DFT results

## Pd2NpGe2(100) in I4/mmm, slab thickness = 4.1 Å
LDA results
D(E) averaged from about 0.2 eV below to about 0.2 eV above E_F: 2.383 states/eV per atom
spin polarisation near the Fermi level: 73.53 %
maximum site-projected spin moment: 3.672 μB

## Sc3CoIn in P63/mmc, Ni substituting for Co, 1 in 6
SCAN+rVV10 results
D(E) averaged from about 0.4 eV below to about 0.4 eV above E_F: 0.786 states/eV per atom

## CuNi3Co3(0001) in P63/m, slab thickness = 10.0 Å
PBEsol results
WF: 5.18 eV

## Ga2BaO4 in Cc, Sn-on-Ga substitution (site 1 of 2), on 1 of 8 sublattice sites
HSE06 results
calculated largest energy gap near the Fermi level: 2.190 eV
calculated HOMO-LUMO gap: 1.234 eV
total spin magnetic moment of the cell: 1 μB
maximum site-projected spin moment: 0.161 μB

## ilmenite-type NbLiO3, Sn-on-Li substitution, on 1 of 8 sublattice sites
LDA results
remark: doubtful: it includes the strain energy of another functional's geometry
energy of substitution: 4.51 eV

## Pt4Rh3Cr2(001) in C2/m, slab thickness = 15.3 Å
PBEsol+DMFT results
remark: not the ground state
maximum PM-phase persistent d-shell moment: 3.401 μB
maximum short-time (τ = 0) d-shell moment: 3.691 μB

## AgMoZr6(100) in C2/m, slab thickness = 4.7 Å
r2SCAN results
surface formation energy: 1.54 J/m2

## L12 Pd3Ti, Li-on-Ti substitution, on 1 of 8 sublattice sites
HSE06 results
remark: doubtful: it includes the strain energy of another functional's geometry
energy of substitution: 0.50 eV

## BaSbO3 in C2/m
r2SCAN+rVV10 results
remark: doubtful
hole conductivity effective mass (directional harmonic mean): 0.603 m_e

## Cu2AgMg3 in P4/mmm, neutral C interstitial, supercell of 24 atoms
r2SCAN results
maximum change in position of a host atom: 0.299 angstrom

## Cu2Ni3Ca in P6/mmm, Au-on-Ni substitution, on 1 of 18 sublattice sites
PBEsol results
D(E) averaged from about 0.4 eV below to about 0.4 eV above E_F: 0.911 states/eV per atom

## AlInCu2Ni2Ti2 in P-4m2, neutral missing Ti atom (8-fold site), 32-atom supercell, referenced to the pure elements
r2SCAN results
energy of formation: 1.92 eV

## Y8CGe3Te4 in R-3m, neutral Y interstitial, 32-atom cell, from the pure elements
SOGGA results
remark: doubtful: it includes the strain energy of another functional's geometry
energy of formation: 1.34 eV

## Ga3InP2As2 in Cm
r2SCAN results
atomic volume: 22.8 Å3/atom

## Au2Pt in P-3m1
r2SCAN results
atomic volume: 16.7 Å3/atom

## Hf2TeS3Cl4 in Cm
r2SCAN+D3(BJ) results
mean shortest distance from S to any other atom: 2.169 angstrom
mean shortest distance from Te to any other atom: 2.387 angstrom